## Re3Pt12Ni [P4/mmm]
GGA-PBEsol results
formation energy per atom: 0.03 eV per atom